Simulation summary

Compound & Space group & Theory & Formation energy per atom [eV/atom] \\
\hline
In8Al(AsF6)7F6 & R-3 & r2SCAN & -2.33 \\
KZn4P3 & P4/mmm & r2SCAN & -0.40 \\
Tm$_3$Ir$_2$Cd & P4/mmm, #123 & r2SCAN & -0.84 \\
Pd$_2$InSe$_3$ & P$\bar{3}$m1, #164 & r2SCAN & -0.46 \\
Ba$_2$SiTe$_4$ & P2$_1$/m, #11 & HSE06+D3 & -1.27 \\
Zr$_6$PdPb$_2$ & P$\bar{6}$2m, #189 & r2SCAN & -0.38 \\
BaCrReO$_6$ & P312, #149 & r²SCAN+U & -2.40 \\
Ca$_2$MoO$_4$ & Pbca, #61 & r²SCAN+U+rVV10 & -2.81 \\
LiAlGeSe$_4$ & I$\bar{4}$, #82 & r2SCAN & -0.84 \\
BaY$_2$Te$_4$ & Pnma, #62 & r²SCAN+rVV10 & -1.85 \\
CaPdPb & Pnma, #62 & r2SCAN & -0.70 \\
trirutile iron tellurate & - & r²SCANh & -1.52 \\
Mg$_{40}$Zn$_7$GeN$_{32}$ & Imm2, #44 & r²SCANh & -0.67 \\
Y$_2$GaGe & P2$_1$/m, #11 & r2SCAN & -0.91 \\
Pd$_3$Se & Cmcm, #63 & r²SCAN+rVV10 & -0.19 \\
InIrO4 & P21/c & r2SCAN & -1.22 \\